Computed values

Pt<sub>9</sub>RhY<sub>2</sub> in P4/mmm, #123; r2SCAN; total magnetic moment per atom: 0.20 μ_B/atom
AgIrSc<sub>2</sub> in Fm-3m, #225; r2SCAN; wavelength of the reflectance dip: 460 nm; reflectance R(λ<sub>dip</sub>): 34 %